First-principles data

transition-state theory on ωB97M-V//r²SCAN+rVV10 run on amorphous Ta2O5 with 4.7 OH per nm², carrying the product of O-H* + Ru(dmbd)(CO)3 → O-Ru(CO)3(dmbd·H)*, reaction Ru(CO)3(dmbd·H)* + H2 → RuH(CO)3* + dmbd·H2, 1.27 nm² cell, gas at 10 Pa (remark: not checked against measurements; a higher saddle may lie on the way; one patch of a glass that a learned potential made; the precursor's own reaction is doubtful; the slab has a lower form) finished: log10 of the net rate per site in s⁻¹, ignoring competing reactions (150 °C) = -5.0, log10 of the net rate per site in s⁻¹, ignoring competing reactions (250 °C) = -3.5, log10 of the net rate per site in s⁻¹, ignoring competing reactions (350 °C) = -2.4, log10 of the net rate per site in s⁻¹, ignoring competing reactions (450 °C) = -1.7